Calculated properties

Compound	Space group	Theory	Lowest optical phonon at Γ (negative if imaginary) by PBEsol [cm⁻¹]	Highest phonon at Γ without the LO shift by PBEsol [cm⁻¹]	Lowest phonon among the waves that double the cell (negative if imaginary) by PBEsol [cm⁻¹]	Most imaginary phonon (negative, or 0 if there is none) by PBEsol [cm⁻¹]	Top of the phonon spectrum by PBEsol [cm⁻¹]
ordered Sr₀.₅Ca₀.₅Pt₄B	P6/mmm, No. 191	PBEsol, harmonic	18	614	-32	-32	614